Simulation summary

r²SCAN+rVV10 with HSE06 band edges gives a LiCl(100)/SrO(100) junction, lattice match 2 a band offset VBM(LiCl) − VBM(SrO) of -2.04 eV and a band offset CBM(LiCl) − CBM(SrO) of 1.08 eV.
r²SCAN+rVV10 with HSE06 band edges gives an AlN(112̄0)/HfO₂(010) [Pbca] junction a band offset VBM(AlN) − VBM(HfO₂) of 0.943 eV and a band offset CBM(AlN) − CBM(HfO₂) of 0.578 eV.
r²SCAN+rVV10 with HSE06 band edges gives a cubic ZnS(110)/AgAlS₂(110) junction a band offset VBM(ZnS) − VBM(AgAlS₂) of -0.440 eV and a band offset CBM(ZnS) − CBM(AgAlS₂) of -0.228 eV.
r²SCAN+rVV10 with HSE06 band edges gives Fd-3m ZnGa2O4(111) on P63mc ZnO(11-20) a band offset VBM(ZnGa₂O₄) − VBM(ZnO) of -0.258 eV and a band offset CBM(ZnGa₂O₄) − CBM(ZnO) of 1.64 eV.
r²SCAN+rVV10 with HSE06 band edges predicts that an AlAs(111)B/InSe(0001) [P6₃/mmc] junction, lattice match 2 has a band offset VBM(AlAs) − VBM(InSe) of 0.849 eV and a band offset CBM(AlAs) − CBM(InSe) of 1.71 eV.
r²SCAN+rVV10 with HSE06 band edges predicts that a hexagonal CdS(112̄0)/CsPbF₃(110) junction has a band offset VBM(CdS) − VBM(CsPbF₃) of -0.949 eV and a band offset CBM(CdS) − CBM(CsPbF₃) of -1.52 eV.
r²SCAN+rVV10 with HSE06 band edges predicts that a Cs₂HgO₂(001)/PbS(100) junction has a band offset VBM(Cs₂HgO₂) − VBM(PbS) of 0.240 eV and a band offset CBM(Cs₂HgO₂) − CBM(PbS) of 3.20 eV.
r²SCAN+rVV10 with HSE06 band edges gives P63mc CdBr2(0001) [4H polytype] on P63/mmc MnTe(10-10) a band offset VBM(CdBr₂) − VBM(MnTe) of -2.58 eV and a band offset CBM(CdBr₂) − CBM(MnTe) of 0.240 eV.
r²SCAN+rVV10 with HSE06 band edges predicts that P63/mmc Li3P(0001) on P21/c Ba2TiO4(001), fit 2 has a band offset VBM(Li₃P) − VBM(Ba₂TiO₄) of 3.35 eV and a band offset CBM(Li₃P) − CBM(Ba₂TiO₄) of -1.13 eV.
r²SCAN+rVV10 with HSE06 band edges predicts that P63/m Si3N4(10-10) on F-43m SiGe(110) has a band offset VBM(Si₃N₄) − VBM(SiGe) of -2.05 eV and a band offset CBM(Si₃N₄) − CBM(SiGe) of 2.74 eV.
r²SCAN+rVV10 with HSE06 band edges predicts that an Ar(100)/BaZnF₄(110) junction, lattice match 2 has a band offset VBM(Ar) − VBM(BaZnF₄) of -2.29 eV and a band offset CBM(Ar) − CBM(BaZnF₄) of 0.958 eV.
r²SCAN+rVV10 with HSE06 band edges predicts that Fm-3m RbF(100) on I41/a BaWO4(001) has a band offset VBM(RbF) − VBM(BaWO₄) of -0.844 eV and a band offset CBM(RbF) − CBM(BaWO₄) of 0.682 eV.
r²SCAN+rVV10 with HSE06 band edges predicts that an InSe(0001) [P6̄m2]/ScVO₄(100) junction has a band offset VBM(InSe) − VBM(ScVO₄) of 3.35 eV and a band offset CBM(InSe) − CBM(ScVO₄) of 0.309 eV.
r²SCAN+rVV10 with HSE06 band edges gives an Al₄CO₄(010)/hexagonal MoS₂(0001) junction a band offset VBM(Al₄CO₄) − VBM(MoS₂) of -2.78 eV and a band offset CBM(Al₄CO₄) − CBM(MoS₂) of 0.984 eV.
r²SCAN+rVV10 with HSE06 band edges gives Fm-3m KF(100) on 4H SiC(11-20) a band offset VBM(KF) − VBM(SiC) of -5.57 eV and a band offset CBM(KF) − CBM(SiC) of -0.317 eV.
r²SCAN+rVV10 with HSE06 band edges predicts that a BaF₂(110)/La₂Zr₂O₇(110) junction has a band offset VBM(BaF₂) − VBM(La₂Zr₂O₇) of -2.49 eV and a band offset CBM(BaF₂) − CBM(La₂Zr₂O₇) of 0.794 eV.
r²SCAN+rVV10 with HSE06 band edges gives a CaTiO₃(001)/CuGaSe₂(110) junction a band offset VBM(CaTiO₃) − VBM(CuGaSe₂) of -3.14 eV and a band offset CBM(CaTiO₃) − CBM(CuGaSe₂) of -0.579 eV.
r²SCAN+rVV10 with HSE06 band edges gives Fm-3m KCl(100) on I-42d AgGaTe2(110), fit 2 a band offset VBM(KCl) − VBM(AgGaTe₂) of -2.93 eV and a band offset CBM(KCl) − CBM(AgGaTe₂) of 2.60 eV.
r²SCAN+rVV10 with HSE06 band edges gives a NaCl(100)/AlAs(100) junction a band offset VBM(NaCl) − VBM(AlAs) of -4.18 eV and a band offset CBM(NaCl) − CBM(AlAs) of 0.523 eV.
r²SCAN+rVV10 with HSE06 band edges gives a LiCl(100)/MnF₂(100) junction a band offset VBM(LiCl) − VBM(MnF₂) of -1.07 eV and a band offset CBM(LiCl) − CBM(MnF₂) of 2.00 eV.
r²SCAN+rVV10 with HSE06 band edges gives a cubic ZnS(100)/YScO₃(100) junction, lattice match 2 a band offset VBM(ZnS) − VBM(YScO₃) of 1.80 eV and a band offset CBM(ZnS) − CBM(YScO₃) of -1.09 eV.
r²SCAN+rVV10 with HSE06 band edges predicts that Fm-3m LaN(100) on Pnma YScO3(100) has a band offset VBM(LaN) − VBM(YScO₃) of 2.91 eV and a band offset CBM(LaN) − CBM(YScO₃) of -2.75 eV.
r²SCAN+rVV10 with HSE06 band edges gives F-43m InP(100) on P4/nmm ThOTe(001) a band offset VBM(InP) − VBM(ThOTe) of 0.446 eV and a band offset CBM(InP) − CBM(ThOTe) of 1.29 eV.
r²SCAN+rVV10 with HSE06 band edges predicts that a LaYO₃(100)/Bi₂Al₄O₉(100) junction has a band offset VBM(LaYO₃) − VBM(Bi₂Al₄O₉) of 0.0296 eV and a band offset CBM(LaYO₃) − CBM(Bi₂Al₄O₉) of 2.53 eV.
r²SCAN+rVV10 with HSE06 band edges predicts that a KZnF₃(100)/Ba₂ZrO₄(001) junction has a band offset VBM(KZnF₃) − VBM(Ba₂ZrO₄) of -2.07 eV and a band offset CBM(KZnF₃) − CBM(Ba₂ZrO₄) of -0.303 eV.
r²SCAN+rVV10 with HSE06 band edges gives a hexagonal BN(0001)/AlF₃(0001) junction, lattice match 2 a band offset VBM(BN) − VBM(AlF₃) of 8.33 eV and a band offset CBM(BN) − CBM(AlF₃) of 3.10 eV.
r²SCAN+rVV10 with HSE06 band edges gives a BeO(112̄0)/trigonal SiO₂(101̄1) junction, lattice match 2 a band offset VBM(BeO) − VBM(SiO₂) of 0.320 eV and a band offset CBM(BeO) − CBM(SiO₂) of 2.05 eV.
r²SCAN+rVV10 with HSE06 band edges gives a SnO₂(100)/MgBr₂(0001) junction a band offset VBM(SnO₂) − VBM(MgBr₂) of -0.842 eV and a band offset CBM(SnO₂) − CBM(MgBr₂) of -3.45 eV.
r²SCAN+rVV10 with HSE06 band edges gives a SrF₂(111)/hexagonal MoTe₂(0001) junction a band offset VBM(SrF₂) − VBM(MoTe₂) of -4.47 eV and a band offset CBM(SrF₂) − CBM(MoTe₂) of 3.39 eV.
r²SCAN+rVV10 with HSE06 band edges predicts that a LaOBr(001)/Sb₂Se₃(100) junction has a band offset VBM(LaOBr) − VBM(Sb₂Se₃) of -2.17 eV and a band offset CBM(LaOBr) − CBM(Sb₂Se₃) of 1.52 eV.
r²SCAN+rVV10 with HSE06 band edges gives a MgCl₂(0001)/GaSb(110) junction a band offset VBM(MgCl₂) − VBM(GaSb) of -4.42 eV and a band offset CBM(MgCl₂) − CBM(GaSb) of 1.97 eV.
r²SCAN+rVV10 with HSE06 band edges gives a MgO₂H₂(0001)/6H SiC(0001)B junction a band offset VBM(MgO₂H₂) − VBM(SiC) of -4.16 eV and a band offset CBM(MgO₂H₂) − CBM(SiC) of -0.535 eV.